Simulation summary

1. Ge(111):H with one H bonded to each outermost Ge, reaction Ge-H* + Si2Cl6 → Ge-Si(SiCl3)Cl2* + HCl (ligand exchange on a hydrogen-ended surface; SiCl3 = trichlorosilyl), 1.25 nm² slab cell: rev-vdW-DF2//r²SCAN+rVV10 (remark: not checked against measurements) barrier height referenced to the adsorbed state 1.90 eV, energy of the transition state above the separated reactants 1.58 eV, reverse barrier from the adsorbed products 1.47 eV, effective energy barrier including the desorption step (largest climb from any state to any later state) 1.90 eV
2. non-crystalline In–Ga–Zn oxide with [In]:[Ga]:[Zn] = 1:2:1, Zn atom (bonded to 3 O; to 4 O without the defect; 2.33 Å from the defect) at an O vacancy (charge +2; the missing O was bonded to 2 Ga and 1 Zn; nearest metals Ga at 1.9 Å, Zn at 2.3 Å, Ga at 2.6 Å, Zn at 3.2 Å and Zn at 3.2 Å): r2SCAN (remark: such values missed their lab check; a learned potential made the glass) zinc-67 quadrupolar coupling C_Q 51.8 MHz, EFG tensor asymmetry 0.36
3. non-crystalline In–Ga–Zn oxide with [In]:[Ga]:[Zn] = 1:1:4, Zn atom (bonded to 4 O at 1.91 to 2.05 Å), defect-free, melt-quenched sample 5: HSE06 on r²SCAN geometries (remark: such values missed their lab check; a learned potential made the glass) zinc-67 quadrupolar coupling C_Q -17.6 MHz
4. aqueous [TeO2F2]²⁻, seesaw, singlet: ωB97M-V/SMD//B3LYP-D4 with no outer waters Te–F Wiberg bond index 0.32, WBI(Te–O_oxo) 1.01
5. the aqueous cleavage of the Si-C bond of SiF3-C≡CH (a cluster model of a low-k film, as made or after a plasma) by acid hydrolysis with H3O⁺, 3 further explicit waters, etchant at 1 mol/L, associative path: ωB97M-V/SMD//B3LYP-D4 (remark: this method missed its lab check; the change with temperature is unreliable; probably too high, as the hydronium must stay beside the bond) largest free energy barrier at 80 °C measured from the reactants or any preceding minimum 137.2 kJ mol⁻¹, log10 of the Eyring rate constant per bond (s⁻¹) at 80 °C and 1 M etchant -7.4, largest free energy barrier at 160 °C measured from the reactants or any preceding minimum 153.5 kJ mol⁻¹, log10 of the Eyring rate constant per bond (s⁻¹) at 160 °C and 1 M etchant -5.5
6. the aqueous cleavage of the Ta-O bond of TaO(OH)2-OTaO(OH)2 (a cluster model of Ta2O5) by H3PO4, no further explicit waters, etchant at 1 mol/L, an alternative to the lowest path found, a path on which the metal first binds the new group: LC-ωPBE-D3(BJ)/SMD//B3LYP-D4 (remark: this method missed its lab check; the metal has fewer neighbors than in many solids, so may react far more easily than its film; the metal may hold too few waters; ωB97M-V's barriers on metals are below measured ones; forms with a further bridge, which can be much lower, were left out) largest free energy barrier at 25 °C measured from the reactants or any preceding minimum 80.4 kJ mol⁻¹
7. a-SiO₂ with 4.1 surface OH sites per nm², band of the Si-O stretch of OH bonded to Si (3 modes per cell) at the reacting site before the step O-H* + SiMe3Cl → O-SiMe3* + HCl, lateral cell size 1.5 nm²: rev-vdW-DF2 (remark: such values missed their lab check in r2SCAN+rVV10; one small patch, and a learned potential made the glass) intensity-weighted mean harmonic frequency 926 cm^-1
8. hexagonal La2O3 (P-3m1), Al on La's site next to a vacancy of O, charge -1, spin 1/2, on the O site with 4 La at a mean 2.39 Å, about Cs symmetry, nucleus: La with 7 O at 2.37 to 2.81 Å, 3.91 Å from the atom with the most spin: DD-PBE0 on HSE06 geometries net spin within the atom's Voronoi cell 0.038 electrons